DFT results

Compound  Symmetry  System  Theory  Result
Ba$_3$Ge$_2$Si$_2$  Immm  at p = 1.5 GPa  LDA  density of states within about 0.2 eV of the Fermi energy 0.580 states/eV per atom
Al$_2$CuAu$_6$  C2/m  -  optB88-vdW  density of states within about 0.2 eV of the Fermi energy 0.283 states/eV per atom
TaAgGa2  P4/mmm  -  AM05  density of states within about 0.2 eV of the Fermi energy 0.293 states/eV per atom; average electron speed at the Fermi level 6.295 10⁵ m/s
In2SnGeTe4  P2/m  -  GGA-PBEsol  density of states within about 0.2 eV of the Fermi energy 0.427 states/eV per atom
cubic Laves phase Cr$_2$Nb  -  uniaxial strain ε = -1% along [110]  TM  density of states within about 0.2 eV of the Fermi energy 1.090 states/eV per atom
nickel monosilicide  Pmmn  +2.4% [100]/[001] shear strain  r²SCAN  density of states within about 0.2 eV of the Fermi energy 0.260 states/eV per atom; average electron speed at the Fermi level 6.148 10⁵ m/s; total energy per atom referenced to zero strain 2.594 meV/atom; shear stress component 3.040 GPa
Fe$_6$Si  R-3m  at p = 7.5 GPa  LDA  density of states within about 0.2 eV of the Fermi energy 0.877 states/eV per atom; DOS spin polarization near E$_F$ 48.57 %; largest single-site spin moment (m$_{max}$) 2.255 Bohr magnetons
IrCo2RuSi4  Pmmm  at 10 GPa  GGA-PBEsol  density of states within about 0.2 eV of the Fermi energy 0.508 states/eV per atom